Simulation summary

| compound | space group | case | functional | result |
|---|---|---|---|---|
| CaCuSn | Pnma, orthorhombic | In(Sn) center, site fraction 1/8 | PBEsol | electronic DOS in a window of about ±0.4 eV centered on the Fermi energy 0.427 states/eV per atom |
| Cu2GeTe3 | Cm | - | TASK | electronic DOS in a window of about ±0.4 eV centered on the Fermi energy 0.159 states/eV per atom |
| TiAl3 (titanium trialuminide) | I4/mmm, tetragonal | Re(Ti) center (site 1 of 2), Re doping level: 25% | HSE06 | electronic DOS in a window of about ±0.4 eV centered on the Fermi energy 0.328 states/eV per atom |
| ordered In0.5Ga0.5As | Amm2, orthorhombic | Sn(As) center (next to 1 As and 5 In), site fraction 1/24 | optB88-vdW | electronic DOS in a window of about ±0.4 eV centered on the Fermi energy 0.331 states/eV per atom |
| Co5Ag3 | P3m1, trigonal | - | r2SCAN+SOC | electronic DOS in a window of about ±0.4 eV centered on the Fermi energy 0.727 states/eV per atom; highest spin moment of any atom 2.036 Bohr magnetons; magnitude of the largest atomic orbital magnetic moment 0.105 Bohr magnetons |
| La2PdCu3 | Fmmm | - | BEEF-vdW | electronic DOS in a window of about ±0.4 eV centered on the Fermi energy 0.651 states/eV per atom |
| Ca5Bi3 | P6_3/mcm, hexagonal | As(Bi) center, site fraction 1/12 | r2SCAN | electronic DOS in a window of about ±0.4 eV centered on the Fermi energy 0.267 states/eV per atom |
| Fe2O3 (diiron trioxide) | R-3c, rhombohedral | Te(Fe) center, site fraction 1/16 | r2SCAN+rVV10 | electronic DOS in a window of about ±0.4 eV centered on the Fermi energy 0.341 states/eV per atom; spin polarization near EF -96.68 %; net spin magnetisation per cell 72 Bohr magnetons; highest spin moment of any atom 4.029 Bohr magnetons |
| 1T-platinum(IV) selenide | P-3m1, trigonal | - | vdW-DF-cx | electronic DOS in a window of about ±0.4 eV centered on the Fermi energy 0.254 states/eV per atom |
| Ta3ZnC2 | P6_3/mmc, hexagonal | Zr(Ta) center (6-fold site), site fraction 1/24 | rMS-RPBEl | electronic DOS in a window of about ±0.4 eV centered on the Fermi energy 0.379 states/eV per atom |
| GdMnSi | P4/nmm, tetragonal | Sb(Si) center, site fraction 1/8 | PBEsol | electronic DOS in a window of about ±0.4 eV centered on the Fermi energy 0.831 states/eV per atom; spin polarization near EF -25.68 %; net spin magnetisation per cell 74.05 Bohr magnetons; highest spin moment of any atom 7.127 Bohr magnetons |
| YPt2Ge | P6_3/mmc, hexagonal | - | rev-vdW-DF2 | electronic DOS in a window of about ±0.4 eV centered on the Fermi energy 0.405 states/eV per atom |